{"compound": "As2 Cd2 Cs1 Rb1", "space_group": "P-3m1, trigonal", "method": "SevenNet-l3i5 (machine-learned potential)", "remark": "without LO-TO splitting", "ω_max(Γ) [cm-1]": 161}
{"compound": "La2Pt", "space_group": "I4/mcm", "method": "PET-OMat-S (machine-learned potential)", "bulk elastic modulus [GPa]": 55}
{"compound": "BaPdPO6", "space_group": "P312", "method": "rMS-RPBEl", "density of states N(E) averaged over approximately E_F ± 0.2 eV [states/eV per atom]": 0.554}
{"compound": "Ca2Pd2CoNiP4", "space_group": "C222", "method": "WC", "density of states N(E) averaged over approximately E_F ± 0.4 eV [states/eV per atom]": 0.543, "spin polarization near the Fermi level [%]": -15.70, "highest spin magnetic moment among all atomic sites [μ_B]": 0.864}
{"compound": "Ga2 In1 Sb3", "space_group": "Imm2, orthorhombic", "method": "DFT-PBEsol", "bulk elastic modulus [GPa]": 48}
{"compound": "B2 Ba2 Ca1 O6", "space_group": "R-3m, rhombohedral", "method": "DFT-PBEsol", "bulk elastic modulus [GPa]": 88}
{"compound": "Ge1 Sn1", "space_group": "Pmma, orthorhombic", "system": "pressurized to 2 GPa", "method": "DFT (r2SCAN)", "longest Sn bond length in the first coordination shell [Å]": 2.756, "volume change [%]": -3.393}
{"compound": "Cs1 Er1 S2", "space_group": "R-3m, rhombohedral", "method": "hybrid DFT (HSE06)", "V/N [Å^3/atom]": 28.7}
{"compound": "Bi1 Ca1 Li1", "space_group": "P6_3mc, hexagonal", "method": "DFT-PBEsol", "V/N [Å^3/atom]": 31.4}
{"compound": "As1 Ta3", "space_group": "Pm-3n, cubic", "method": "revTPSS", "formation energy [eV atom⁻¹]": -0.23}
{"compound": "As1 K1 Li2", "space_group": "R3m, rhombohedral", "method": "DFT-PBEsol", "lowest optical phonon frequency at Γ (imaginary shown as negative) [cm-1]": 59.88, "lattice thermal conductivity perpendicular to the c axis at 300 K [W/m·K]": 3.224}
{"compound": "hcp Co", "space_group": "P63/mmc", "system": "+2% uniaxial strain along [1-100], other dimensions held", "method": "DFT-PBEsol", "density of states N(E) averaged over approximately E_F ± 0.2 eV [states/eV per atom]": 0.854, "spin polarization near the Fermi level [%]": -62.32, "highest spin magnetic moment among all atomic sites [μ_B]": 1.647, "strain energy per atom [meV/atom]": 5.067, "uniaxial stress σ (positive in tension) [GPa]": 7.643, "measured": "unstrained Co (P63/mmc): ordered moment = 1.72 μB (for Co, 0 K, neutron diffraction)"}
{"compound": "Al1 As2 In3 Sb2", "space_group": "Pmm2, orthorhombic", "system": "+3% axial strain in the [010] direction", "method": "GAM", "V/N [Å^3/atom]": 33.2}
{"compound": "Al1 Rh7", "space_group": "Fm-3m, cubic", "method": "optB88-vdW", "V/N [Å^3/atom]": 14.0}
{"compound": "Ba1 Ge1 N2", "space_group": "P4/nmm, tetragonal", "method": "DFT (LDA)", "density of states N(E) averaged over approximately E_F ± 0.2 eV [states/eV per atom]": 0.302}
{"compound": "Sc5Nb2O12", "space_group": "C2/m", "system": "-0.5% biaxial strain in the (100) plane", "method": "DFT (r2SCAN)", "lowest optical phonon frequency at Γ (imaginary shown as negative) [cm-1]": 101.0}